Computed values

IrH(PF$_3$)$_4$/H$_2$O$_2$ thermal ALD process for Ir on Ir(111), doses: 10 Pa for 2 s then 100 Pa for 10 s, with 5 s purges by a mean-field microkinetic model on optB88-vdW//rev-vdW-DF2 (worse than guessing on published processes) (remark: this model missed its lab check; no growth of Ir; that may be false, as this functional puts deposition too far uphill; not yet steady; the outcome rests on a by-product's vapour pressure, which is very unsure) -> net per-cycle Ir growth at 400 °C -0.0096 atoms/nm²
thermal ALD of IrSi on Si-terminated IrSi(011) (axes b < a < c) from IrCp(CO)2, then SiHCl3, then H2, doses: 10 Pa for 2 s then 100 Pa for 10 s then 100 Pa for 10 s, with 5 s purges by a mean-field microkinetic model on optB88-vdW//rev-vdW-DF2 (worse than guessing on published processes) (remark: this model missed its lab check; growth from the precursor alone may be false; the precursor already loosens a ligand as it lands; the model has no sink for the precursor's carbon, so any that stays limits growth; some by-products' volatility is assumed; no growth of IrSi, with solid C favoured; that may be false, as this functional puts deposition too far uphill) -> net per-cycle Ir growth at 100 °C 0.00 atoms/nm², net per-cycle Si growth at 100 °C 0.00 atoms/nm²